Calculated properties

Calculations on manganese dicyanamide (C4MnN6) with r2SCAN shifted to the HSE06 gap yield a refractive index at 589 nm (along a) of 1.51, a refractive index at 589 nm (along b) of 1.54 and a refractive index at 589 nm (along c) of 2.05.
With HSE06 hybrid DFT, we obtain for the magnesium zinc vanadium oxide MgZn6V12O24 (No. 1) a sizes of the largest moments within atomic spheres (V) of 2.06 μB.
Calculations on LaMg3Ir2 intermetallic (No. 12) with r2SCAN meta-GGA yield a bulk modulus of 78 GPa.
Calculations on La5PSi3 (No. 193) with r2SCAN meta-GGA yield an interband ε2 (0.5 eV) of 24, an interband ε2 (0.75 eV) of 27, an interband ε2 (1 eV) of 26, an interband ε2 (1.25 eV) of 21, an interband ε2 (1.5 eV) of 14 and an interband ε2 (2 eV) of 15.
With HSE06 hybrid DFT, we obtain for the potassium ruthenium oxide KRuO3 (No. 148) a calculated band gap of 2.2 eV.
Calculations on the molybdenum cobalt phosphide MoCoP (No. 189) with r2SCAN meta-GGA yield an electrons per atom (filled shells, Mo 4d) of 5.5, a band centre from the Fermi level (filled shells, Mo 4d) of -3.08 eV, an electrons per atom (filled shells, Co 3d) of 7.9, a band centre from the Fermi level (filled shells, Co 3d) of -2.22 eV, an electrons per atom (filled shells, P 3p) of 3.5 and a band centre from the Fermi level (filled shells, P 3p) of -5.69 eV.
With r2SCAN meta-GGA, we obtain for HfRhGe2 (Pbam) a colour CIELAB (L*) of 75, a colour CIELAB (a*) of 0.00, a colour CIELAB (b*) of 0.00 and a colour CIELAB (C*) of 0.00.
Calculations on C14H12MnNO3 (No. 2) with r2SCAN+rVV10 yield an electron effective mass of 20.00 m_e.